First-principles data

Formula	Space group	Case	Theory	Remark	Result
tetragonal SrCuTeF	P4/nmm, #129	-	r2SCAN+rVV10	-	density 6.08 g/cm³; energy above competing phases 4 meV/atom; cohesive energy 4.48 eV/atom
tetragonal TaPd6Zn(001) surface	P4/mmm, #123	-	r²SCAN	-	surface energy 1.52 J/m2
tetragonal ReCd7In16Ge8As32	I-42m, #121	-	r2SCAN+rVV10	-	volume 26.4 Å³/atom
triclinic LiBa15Sn8Te24	P1, #1	-	HSEsol	-	volume 39.5 Å³/atom
monoclinic BaRh2Si9(010) surface	C2/c, #15	-	r²SCAN	may be polar	surface energy 1.25 J/m2
monoclinic RbAgZrS3	P2_1/m, #11	-	HSE	-	computed least direct gap 1.78 eV; computed band gap with spin-orbit coupling 1.68 eV
Zr3N	R-3c	interstitial S	r²SCAN	-	binding energy of one added S atom 2.38 eV; volume that one added S atom takes up 12.6 Å³; change of the cell's net moment with one S atom added 0.00 μB
cubic V3Zn(211) surface	Pm-3n, #223	slab: large	RPBE	-	adsorption energy of H by RPBE -0.90 eV; adsorption energy of OH by RPBE -1.769 eV; adsorption energy of H less that of OH by RPBE 0.87 eV
rhombohedral CaNbF6	R-3m, #166	-	r²SCAN	-	volume 18.9 Å³/atom
monoclinic GdB2O4(OH)	P2_1, #4	(101) slab	r²SCAN	-	surface energy 0.43 J/m2
orthorhombic Ag3SbS4(230) surface	Pmn2_1, #31	-	r²SCAN	-	surface energy 0.24 J/m2
rhombohedral Fe5Ge2	R-3m, #166	-	r²SCAN	-	density 8.31 g/cm³; energy above competing phases 89 meV/atom; cohesive energy 4.42 eV/atom; states at Fermi level 0.72 per eV per atom